Within PBEsol, FeCo4Ni (space group P3m1) is found to have a ΔE_f of 0.01 eV atom⁻¹.